LiAs3O8 [C2/m] (-1.5% equibiaxial strain in (001)) was studied in G0W0+BSE, where its binding energy E_bind of the lowest momentum-direct exciton equals 0.670 eV, its lowest bright exciton energy equals 4.183 eV and its index of refraction n at a wavelength of 589 nm accounting for electron-hole attraction equals 1.809.
Ag3Zn2F7 [I4/mmm] (16 GPa) was studied in PBEsol, where its energy at which optical absorption first reaches 10 per micrometre equals 3.940 eV, its reflectance at 589 nm equals 9.881 %, its refractive index at 589 nm equals 1.914, its extinction coefficient κ (λ = 589 nm) equals 0.063, its refractive index at 193 nm equals 1.758 and its extinction coefficient κ (λ = 193 nm) equals 0.388.